Calculated properties

YGaAl6N8 (P-42m), neutral copper interstitial (Cu_i), 32 atoms/cell by HSE06 → calculated widest gap in the density of states around EF 3.663 eV, calculated HOMO-LUMO gap 0.000 eV
FePdNi4 (C2/m) by EAM (force field) → B0 152 GPa